Calculated properties

[DFT (PBE)] rhombohedral B2AsSb (R3m), (11-20)-oriented surface, film 5.4 angstroms in thickness: γ_surf = 1.19 J/m²
[DFT (PBEsol)] triclinic Sn5Si7 (P1): lattice parameter a = 4.124 Å, lattice constant b = 7.256 Å, lattice parameter c = 10.99 Å
[DFT (PBEsol)] D023 ZrAl3, (100)-oriented surface, film 6.0 angstroms in thickness: work function = 4.34 eV; vs expt.: ZrAl3 (phase not stated): work function 3.31 eV (1400 K, approximate)
[DFT (r2SCAN)] Pb4SeTe3 (P4/mmm), Sb substituting for Te (site 2 of 2), 8.33% Sb (remark: doubtful: the moment doesn't fit the electron count, so bands are partly filled on this k-mesh): total magnetization of the cell = 0.681 μ_B, highest spin moment of any atom = 0.116 μ_B